Simulation summary

Task: estimate the PET-OMat-S (machine-learned potential) result for periclase (MgO) (ε_[111] = +2.25%, uniaxial).
Answer: energy relative to the unstrained structure 4.905 meV atom⁻¹ and uniaxial normal stress (compression negative) 7.234 GPa

Task: estimate the PBEsol+D4 result for wurtzite GaN (applied [11̄00]–[112̄0] shear of +6.75%).
Answer: energy relative to the unstrained structure 17.31 meV atom⁻¹ and shear stress component 7.338 GPa

Task: estimate the r2SCAN meta-GGA result for Ba₂SrCu₃O₆ (C2/m) (+2.4% biaxial (100) strain at constant perpendicular cell length).
Answer: energy relative to the unstrained structure 14.34 meV atom⁻¹ and half-trace of the in-plane stress tensor (compression negative) 6.241 GPa

Task: estimate the r2SCAN+D3(BJ)-ATM result for GeSi₅N₈ (F4̄3m) (ε_[111] = +1.6%, uniaxial).
Answer: energy relative to the unstrained structure 4.957 meV atom⁻¹ and uniaxial normal stress (compression negative) 11.66 GPa

Task: estimate the DFT-LDA result for CsLaIn₂I₆ (R3) (-0.8% (0001) biaxial strain).
Answer: energy relative to the unstrained structure 0.275 meV atom⁻¹ and half-trace of the in-plane stress tensor (compression negative) -0.122 GPa

Q: What does PET-OMat-S (machine-learned potential) give for KNaTiF₆ (P312) (+3% biaxial (101̄0) strain at constant perpendicular cell length)?
A: The energy relative to the unstrained structure is 4.381 meV atom⁻¹ and the half-trace of the in-plane stress tensor (compression negative) is 1.263 GPa.

Q: What does SevenNet-l3i5 (machine-learned potential) give for Pb₃SnS₄ (C2/m) (-0.75% (001) biaxial strain)?
A: The energy relative to the unstrained structure is 0.834 meV atom⁻¹ and the half-trace of the in-plane stress tensor (compression negative) is -0.672 GPa.

Task: estimate the vdW-DF-cx result for NaYRuH₆ (F4̄3m) (-1.6% (111) biaxial strain).
Answer: energy relative to the unstrained structure 2.309 meV atom⁻¹ and half-trace of the in-plane stress tensor (compression negative) -2.549 GPa

Q: What does GGA-PBEsol give for In₂Al₅As₄Bi₃ (R3m) (ε_[11̄00] = +0.8%, uniaxial)?
A: The energy relative to the unstrained structure is 0.399 meV atom⁻¹ and the uniaxial normal stress (compression negative) is 0.572 GPa.

Q: What does SCAN+rVV10 give for Rb₂SeCl₄IBr (I4mm) (+2.4% biaxial (110) strain at constant perpendicular cell length)?
A: The energy relative to the unstrained structure is 3.254 meV atom⁻¹ and the half-trace of the in-plane stress tensor (compression negative) is 0.849 GPa.

Q: What does GGA-PBEsol give for CsPbTlCl₆ (P312) (+2% (112̄0) biaxial strain)?
A: The energy relative to the unstrained structure is 0.938 meV atom⁻¹ and the half-trace of the in-plane stress tensor (compression negative) is 0.205 GPa.

Task: estimate the SevenNet-0 (machine-learned potential) result for K₂Cd₂OSe₂ (C2/m) (+1.5% (010) biaxial strain).
Answer: energy relative to the unstrained structure 1.607 meV atom⁻¹ and half-trace of the in-plane stress tensor (compression negative) 0.630 GPa

Q: What does rev-vdW-DF2 give for gray Se (+0.8% (112̄0) biaxial strain)?
A: The energy relative to the unstrained structure is 0.606 meV atom⁻¹ and the half-trace of the in-plane stress tensor (compression negative) is 0.517 GPa.

Task: estimate the r2SCAN meta-GGA result for Li2O (P42/mnm) (-0.75% uniaxial strain along [100]).
Answer: energy relative to the unstrained structure -0.147 meV atom⁻¹ and uniaxial normal stress (compression negative) 0.177 GPa

Task: estimate the PET-MAD-S 1.6 (machine-learned potential) result for Zn₂GeSiN₄ (I4̄) (-3% (001) biaxial strain).
Answer: energy relative to the unstrained structure 16.70 meV atom⁻¹ and half-trace of the in-plane stress tensor (compression negative) -8.608 GPa

Task: estimate the rVV10 result for alpha-SeO₂ (-1% (001) biaxial strain).
Answer: energy relative to the unstrained structure 0.598 meV atom⁻¹ and half-trace of the in-plane stress tensor (compression negative) -0.653 GPa

Q: What does GGA-PBEsol give for PbSi5 (C2/m) (+1.2% biaxial strain in the (001) plane)?
A: The energy relative to the unstrained structure is 3.262 meV atom⁻¹ and the half-trace of the in-plane stress tensor (compression negative) is 1.896 GPa.

Task: estimate the rVV10 result for Hf₂PtSe₃Te₃ (Cm) (-3% [010] uniaxial strain, lateral dimensions fixed).
Answer: energy relative to the unstrained structure 8.228 meV atom⁻¹ and uniaxial normal stress (compression negative) -3.259 GPa

Q: What does rMS-RPBEl give for YAlO₃ perovskite (ε_[100] = +1.2%, uniaxial)?
A: The energy relative to the unstrained structure is 0.983 meV atom⁻¹ and the uniaxial normal stress (compression negative) is 2.707 GPa.

Q: What does r2SCAN meta-GGA give for SnSi₃ (P3̄m1) (ε_[0001] = +4.5%, uniaxial)?
A: The energy relative to the unstrained structure is 24.39 meV atom⁻¹ and the uniaxial normal stress (compression negative) is 7.150 GPa.

Q: What does GGA-PBEsol give for Pb₄STe₃ (C2/m) (+1.5% [010] uniaxial strain, lateral dimensions fixed)?
A: The energy relative to the unstrained structure is 1.769 meV atom⁻¹ and the uniaxial normal stress (compression negative) is 1.194 GPa.

Task: estimate the r2SCAN meta-GGA result for 15R-ZnS (R3m) (-4.5% uniaxial strain along [1-100]).
Answer: energy relative to the unstrained structure 12.01 meV atom⁻¹ and uniaxial normal stress (compression negative) -4.257 GPa

Q: What does vdW-DF3-opt2 give for Ga3AlN4 (P3m1) (-1.2% biaxial strain in the (0001) plane)?
A: The energy relative to the unstrained structure is 4.553 meV atom⁻¹ and the half-trace of the in-plane stress tensor (compression negative) is -5.349 GPa.

Task: estimate the HSE06 hybrid DFT result for Mg₂Co₃Ga (R3̄m) (+2% (0001) biaxial strain) (remark: doubtful).
Answer: energy relative to the unstrained structure 8.268 meV atom⁻¹ and half-trace of the in-plane stress tensor (compression negative) 4.129 GPa